DFT results

Compound & Symmetry & Functional & Result \\
\hline
In4BSb5 & R-3m & DFT-HSE06 & theoretical E_g 0.00 eV \\
WCr2PtC & P4/mmm & DFT-HSE06 & density of states within about 0.4 eV of the Fermi energy 0.389 states/eV per atom; maximum site-projected spin moment 2.357 μ_B \\